Computed values

DFT (r2SCAN) run on LaSnSbO6 in P312 finished: electron effective mass = 0.46 m0